Simulation summary

With AM05, we obtain for BeZnCd4Se6 in Cm (remark: doubtful: it includes the strain energy of another functional's geometry) a formation energy of -0.6 eV per atom.
With PET-OMat-S (machine-learned potential), we obtain for CN3TaZr3 in P4mm, tetragonal a formation energy of -1.4 eV per atom.
Calculations on SiSn7 in R3m, rhombohedral with mBEEF (remark: doubtful: it includes the strain energy of another functional's geometry) yield a formation energy of 0.1 eV per atom.
Calculations on Ga2LaY in P4/mmm, tetragonal with PBEsol yield a formation energy of -0.6 eV per atom.
Calculations on CrMn2ReTa2 in C2/m, monoclinic with PET-OMat-S (machine-learned potential) yield a formation energy of -0.2 eV per atom.
With r²SCAN, we obtain for HfNb2Te6 in P-31m (remark: doubtful: it includes the strain energy of another functional's geometry) a formation energy of -0.6 eV per atom.
With PBEsol, we obtain for AgBiCl6CuK in R3, rhombohedral a formation energy of -1.0 eV per atom.
Calculations on Al2ScSi2 in P-3m1, trigonal with AM05 yield a formation energy of -0.3 eV per atom.
Calculations on Pt4I5Br3 in P1 with PET-OMat-S (machine-learned potential) yield a formation energy of -0.3 eV per atom.
With PET-OMat-S (machine-learned potential), we obtain for Li2NaP in R3m, rhombohedral a formation energy of -0.6 eV per atom.
With PBEsol, we obtain for InN2SnZr4 in P-6m2, hexagonal a formation energy of -1.3 eV per atom.
Calculations on ZrTiNi2Ge4 in P4mm with r2SCAN+rVV10 yield a formation energy of -0.5 eV per atom.
With LDA, we obtain for AuCsIRb in F-43m, cubic (remark: doubtful: it includes the strain energy of another functional's geometry) a formation energy of -0.9 eV per atom.
Calculations on Ta2TiAl9 in Fmmm with r²SCAN yield a formation energy of -0.4 eV per atom.
With TPSS, we obtain for As2SSc3 in Immm, orthorhombic (remark: doubtful: it includes the strain energy of another functional's geometry) a formation energy of -1.7 eV per atom.
With HSE06+D3(BJ), we obtain for SSeZr3 in Cmcm, orthorhombic a formation energy of -1.4 eV per atom.
With RPA@r2SCAN, we obtain for Ni2Ti in Fd-3m, cubic a formation energy of -0.3 eV per atom.
Calculations on half-Heusler YPdSb in F-43m with PBEsol yield a formation energy of -1.2 eV per atom.
Calculations on C2Ge3Si3 in Cm, monoclinic with r2SCAN+SOC yield a formation energy of 0.3 eV per atom.
Calculations on In2MgSr in Fm-3m, cubic with SOGGA11 yield a formation energy of -0.3 eV per atom.
With PET-OMat-S (machine-learned potential), we obtain for Ag3AlLa2 in Cm, monoclinic a formation energy of -0.4 eV per atom.
With OFR2, we obtain for CHf2N3Ti2 in Imm2, orthorhombic (remark: doubtful: it includes the strain energy of another functional's geometry) a formation energy of -1.8 eV per atom.
Calculations on MgCd2Sn2Te5 in I-4m2 with PBEsol yield a formation energy of -0.3 eV per atom.
Calculations on As4Ca3P2Sr3 in P-62m, hexagonal with r²SCAN yield a formation energy of -1.3 eV per atom.
With HSE06, we obtain for CdTe2Zn in I-42d, tetragonal (remark: doubtful: it includes the strain energy of another functional's geometry) a formation energy of -0.6 eV per atom.
With r²SCAN, we obtain for O7Pb2SnZr in C2, monoclinic a formation energy of -1.7 eV per atom.
Calculations on Na2SSe5Tl2 in Cm, monoclinic with PBEsol yield a formation energy of -0.4 eV per atom.
With r2SCAN+D3(BJ), we obtain for Y3AlN4 in R3m a formation energy of -1.5 eV per atom.
Calculations on GeSc2Se4 in R3m, rhombohedral with rVV10 yield a formation energy of -1.2 eV per atom.
With r2SCAN+SOC, we obtain for HfRu2Sb2Zr in P-4m2, tetragonal a formation energy of -0.6 eV per atom.
Calculations on GaHNaSb in P3m1, trigonal with r²SCAN yield a formation energy of -0.3 eV per atom.
With MACE-MPA-0 (machine-learned potential), we obtain for Bi2CsNa3Rb2 in R-3m, rhombohedral a formation energy of -0.3 eV per atom.